Calculated properties

Crystal	Space group	System	Theory	Result	measured
YRuBe2B2	Pbam, no. 55	-	DFT (r2SCAN)	density 5.69 g cm⁻³; E_hull (compound itself excluded from the hull) 178 meV atom⁻¹; cohesive energy 5.44 eV atom⁻¹; density of states at the Fermi level 0.25 per eV per atom	-
KNbTe2	P63/mmc	-	hybrid DFT (HSE06)	calculated energy band gap 0.90 eV	-
Ba3InAsP2	Cmce, no. 64	-	hybrid DFT (HSE06)	calculated energy band gap 1.25 eV	-
Cr3Tc2C4	R3m	-	DFT (r2SCAN)	compression modulus 348 GPa	-
CaCoTi2O6	R3, no. 146	-	r2SCAN+U, with HSE06's ε∞	ω_max(Γ) with LO–TO splitting 779 cm-1; maximum principal refractive index n_max 2.21	-
FeSbO4	Cmmm	temperature: 300	r2SCAN+U	four-phonon contribution to the total scattering rate of heat-carrying phonons at 300 K (BTE, r2SCAN+U) 4.0 %; thermal-conductivity-weighted median phonon mean free path Λ_50 at 300 K (Boltzmann transport, r2SCAN with Hubbard U) 57.7 nm	-
La2MoO6	I4_1/acd, no. 142	(114) slab	DFT (r2SCAN)	surface energy per unit area 0.70 J m⁻²	-
LaIr3B2	P6/mmm, no. 191	-	DFT (r2SCAN)	middle principal plasma frequency normalised by the highest 0.67; solar absorptance of a flat surface 47 %; light transmittance τ_v of a layer of thickness 10 nm under daylight illumination 22 %; −Re(ε)/Im(ε) at a wavelength of 633 nm 0.00; spectral reflectance at 633 nm 55 %; reflectance difference between polarizations at 633 nm 8 points	-
LaSbS3	P2_1/m, no. 11	-	r2SCANh	E_f -1.40 eV atom⁻¹	-
BaAgP	P6_3/mmc, no. 194	(10-13) slab	r2SCAN+rVV10	surface energy per unit area 0.89 J m⁻²	-
Sr2La4Bi3O4Te	P4/mmm	-	DFT (r2SCAN)	width of the transparency window above the lowest plasmon 0.57 eV; photon-energy span of the hyperbolic band 1.58 eV; C* 21; CIELAB L* 48; a* 9; b* value -18	-
Ag4CuI5	C2/m	-	DD-r2SCANH with spin-orbit coupling	calculated energy band gap 2.84 eV	-
NF3	Fd-3, no. 203	-	r2SCAN+rVV10	E_f -0.55 eV atom⁻¹	-
Ag3SbSe2S2	Pmn2_1, no. 31	-	hybrid DFT (HSE06)	calculated energy band gap 0.98 eV	-
Fe3Rh	Fm-3m	(100) surface	DFT (r2SCAN)	surface energy per unit area 2.64 J m⁻²	-
TaReMnB2	P4/mbm	-	DFT (r2SCAN)	maximum atomic magnetic moment μ_max 2.61 μB; saturation magnetic polarisation J_s 0.00 T; absolute value of the spin polarization at E_F 0.00 %; ferromagnetic stabilization energy relative to the lowest competing magnetic order -51 meV per magnetic atom	-
LuZnHfN3	R3m, no. 160	temperature: 300	r2SCAN+rVV10	lattice thermal conductivity κ_L in the c direction at 300 K from the phonon BTE with the r2SCAN functional 9.33 W/m·K	-
Zn3Sn2P4Te	Cmc2_1, no. 36	-	r2SCAN+rVV10	mean free path above which phonons carry half of the heat at 300 K (Boltzmann transport, r²SCAN) 204.2 nm; four-phonon contribution to the total scattering rate of heat-carrying phonons at 300 K (BTE, r2SCAN) 15.0 %	-
CuAu-type InGaP2	-	-	ensemble Monte Carlo (on r2SCAN's valleys corrected by HSE06)	electron v_d (100 kV/cm) 0.97 10⁷ cm/s	-
Rb2Mo3O9(SeO3)	R3m, no. 160	-	r2SCAN, static, by perturbation theory	static Kurtz–Perry effective NLO coefficient d_KP 12.19 pm/V; maximum static SHG coefficient for parallel polarizations 16.17 pm/V	-
Sc2Ta2Fe3Ge	Pn-3m, no. 224	element: Ge	a learned potential, harmonic, on a structure that the potential relaxed and DFT didn't	minimum optical mode frequency at Γ from a machine-learning force field (MLFF, imaginary modes negative) 64 cm-1; highest Γ-point phonon frequency without LO-TO splitting (machine-learning potential) 330 cm-1; minimum phonon frequency over cell-doubling q-points with a machine-learned interatomic potential (negative values denote imaginary frequencies) 69 cm-1; imaginary soft-mode frequency from an ML potential (most negative value, 0 if none) 0 cm-1; highest phonon frequency from a machine-learned interatomic potential 331 cm-1; average phonon frequency from a machine-learning interatomic potential 176 cm-1	-
NiCu3Zn2	Pmmm	-	DFT (r2SCAN)	density 8.91 g cm⁻³; E_hull (compound itself excluded from the hull) 18 meV atom⁻¹; cohesive energy 3.33 eV atom⁻¹; density of states at the Fermi level 0.32 per eV per atom	-
K8LiTe	P3m1, no. 156	-	DFT (PBEsol)	bulk resistivity at room temperature 11.7 μΩ-cm	-
BaSr2Ca2Ge2N6	C2/m, no. 12	-	Meep, on r2SCAN with the gap of HSE06	wire-grid PER at 193 nm 44.8 dB; transmission of the wire grid at 193 nm 27 %	-
V2NH	P-3m1, no. 164	-	DFT (r2SCAN)	bulk resistivity at room temperature 22.6 μΩ-cm	-
AuScTe2	R3m, no. 160	-	hybrid DFT (HSE06)	magnetic moment 0.00 μ_B/atom	-
LaAlN2	C2/c, no. 15	-	hybrid DFT (HSE06)	total (electronic + ionic) dielectric constant 31.2	-
Nb3Ge	P4_2/n, no. 86	-	DFT (r2SCAN)	density 8.34 g cm⁻³; E_hull (compound itself excluded from the hull) 7 meV atom⁻¹; cohesive energy 6.17 eV atom⁻¹; density of states at the Fermi level 0.60 per eV per atom	Nb3Ge (β-W type, Pm-3n): density = 8.47 g/cm³ (X-ray density)
KLiTe	P4/nmm	-	hybrid DFT (HSE06)	calculated minimum direct band gap 3.28 eV; calculated band gap in the presence of spin-orbit coupling 3.00 eV; density 3.21 g cm⁻³; E_hull (compound itself excluded from the hull) -49 meV atom⁻¹	-
Ca2SnO4	Pbca, no. 61	-	hybrid DFT (HSE06)	calculated minimum direct band gap 4.79 eV	Ca2SnO4 (Pbam): band gap = 5.05 eV
LaSn3SiP3S12	P1, no. 1	-	hybrid DFT (HSE06)	calculated energy band gap 2.56 eV	-
Ru4Nb10O7	P4/mmm, no. 123	-	DFT (r2SCAN)	E_f -1.52 eV atom⁻¹	-